DFT results

CuFePb (P4/nmm) / rVV10 (remark: without LO-TO splitting) / highest-frequency Γ mode without LO–TO splitting 205 cm-1